Simulation summary

DFT (PBEsol) gives ZrTaSi4 in F222 (+3% uniaxial strain along [001]) a calculated energy band gap of 0.00 eV.